Computed values

monoclinic NaLi2N3C3O3 in Cm by PBE => mean distance from Na to its 6 nearest neighbours 2.465 Å, mean distance from Li to its 6 nearest neighbours 2.307 Å